InGaZnO₄ in the amorphous state, O atom (bonded to 1 In, 1 Ga and 1 Zn; 3.46 Å from the defect) at an O vacancy (charge 0; the missing O was bonded to 2 Ga and 1 Zn; nearest metals Ga at 1.6 Å, Zn at 1.6 Å, Ga at 1.7 Å, Zn at 3.1 Å and In at 3.3 Å) by r²SCAN (remark: not checked against measurements; a learned potential made the glass; with the core hole its sign may differ) -> initial-state O 1s binding-energy shift (relative to its element's mean in the defect-free film) -0.11 eV, initial-state O 1s binding-energy shift (relative to the same atom without the defect) -0.04 eV